{"formula": "H/Si(100)-(2×1) (1 ML, one H per dimer atom)", "case": "reacted butanal (turned into C4H9O (with H from the slab, on Si)), adsorption density 0.85 nm⁻²", "xc": "r2SCAN on r2SCAN+rVV10 geometries", "remark": "other products may be lower", "shift of the vacuum level by the adsorbate (relative to the adsorbate-free surface) [eV]": -0.10}
{"formula": "amorphous SiO2 surface at a coverage of 4.1 Si-CH3 groups per nm²", "case": "reacted atomic F (bonded to the surface, from which CH3 came loose), adsorption density 0.69 nm⁻²", "xc": "r2SCAN on r2SCAN+rVV10 geometries", "remark": "one small patch, and a learned potential made the glass; other products may be lower", "shift of the vacuum level by the adsorbate (relative to the adsorbate-free surface) [eV]": 0.26}
{"formula": "clean (0001) face of Al2O3 in the alpha phase", "case": "intact adsorbed GaEt3, adsorption density 0.73 nm⁻²", "xc": "r2SCAN on r2SCAN+rVV10 geometries", "remark": "at best metastable, as a reacted form is lower", "shift of the vacuum level by the adsorbate (relative to the adsorbate-free surface) [eV]": -0.45}
{"formula": "hydroxylated m-HfO2(-111) with terminal and bridging OH coverages of 2.3 and 2.3 nm⁻²", "case": "intact adsorbed Si2Cl6, adsorption density 0.76 nm⁻²", "xc": "r2SCAN on r2SCAN+rVV10 geometries", "remark": "partly dissociated, with a bond stretched by over 18%; at best metastable, as a reacted form is lower", "shift of the vacuum level by the adsorbate (relative to the adsorbate-free surface) [eV]": 0.75}
{"formula": "β-Si3N4(0001) surface with 6.0 NH2 and 6.0 NH groups per nm²", "case": "adsorbed product of the step N-Hf(NH2)(NMe2)2* + NH3 → N-Hf(NH2)2(NMe2)* + HNMe2 (earlier: Hf(NMe2)4 binds at N-H and loses NMe2 as HNMe2, then NH3 replaces the grafted group's NMe2 with NH2, releasing HNMe2), adsorption density 0.67 nm⁻²", "xc": "r2SCAN on r2SCAN+rVV10 geometries", "remark": "the product may have lower forms", "shift of the vacuum level by the adsorbate (relative to the adsorbate-free surface) [eV]": 0.62}